Simulation summary

According to r²SCAN+U, CuPt₂TiO₇ (space group P-1) has a shear modulus μ of 70 GPa and an elastic modulus (E) of 187 GPa.

At the r²SCAN level, ScReC2 (space group P63/mmc) shows a shear modulus μ of 197 GPa and an elastic modulus (E) of 482 GPa.